DFT results

With DFT-r2SCAN, we obtain for TiSiO₄ (I4₁md, tetragonal) an energy of formation of -3.01 eV per atom. With DFT (LDA), we obtain for Ir₂CoGa (P4/mmm, tetragonal) (remark: not the ground state) a density of states within about 0.2 eV of the Fermi level of 1.298 states/eV per atom, a mean Fermi velocity of 2.364 10⁵ m/s, a spin polarisation near the Fermi level of -39.34 % and a largest spin moment on one atom of 0.950 μB. Calculations on LaZr₃ (Cmmm, orthorhombic) with MACE-MPA-0 (machine-learned potential) yield an energy of formation of 0.17 eV per atom. With DFT-HSE06, we obtain for A15 V₃Si (Pm-3n, cubic) (uniaxial strain ε = -3% along [110]) a lowest optical phonon at the zone centre (negative if imaginary) of -80.28 cm⁻¹. With r2SCAN+SOC, we obtain for Au₃CuAg₂ (C2/m, monoclinic) ([010] axis strained by +3%, remaining dimensions unchanged) a density of states within about 0.2 eV of the Fermi level of 0.274 states/eV per atom. Calculations on ScAl2N3 (I-4m2) (-0.75% uniaxial strain along [100]) with DFT-r2SCAN (remark: without LO-TO splitting) yield a top optical phonon of 770 cm⁻¹. Calculations on InGa₂As₃ (Imm2, orthorhombic) with PET-OMAD-S (machine-learned potential) yield a shear modulus (Hill average) of 30.33 GPa, a Young's modulus (Hill average) of 77.61 GPa, a Poisson's ratio (Hill average) of 0.280, a Vickers hardness (empirical estimate) of 4.579 GPa, a longitudinal speed of sound in a polycrystal of 4.276 km/s and a transverse speed of sound in a polycrystal of 2.365 km/s. With r2SCAN+SOC, we obtain for CuGaZn (P4/nmm, tetragonal) (constrained to the CuGaAl lattice) a density of states within about 0.2 eV of the Fermi level of 0.321 states/eV per atom. Calculations on Pt8PdAu3 (C2/m) with EAM (force field) yield a transverse speed of sound in a polycrystal of 1.454 km/s and an elastic Debye temperature of 196.8 K. Calculations on Sc2InY2N5 (C2/m) with DFT-r2SCAN yield a mean electron mass of 0.37 electron masses. With DFT-r2SCAN, we obtain for CaHgF₄ (P4/mmm, tetragonal) (remark: doubtful: two programs disagree under PBEsol) an extinction coefficient at 193 nm of 0.375. Calculations on TiTaZrAl₅ (P4/mmm, tetragonal) with DFT-PBEsol yield a resistivity at 300 K of 17.5 μΩ cm.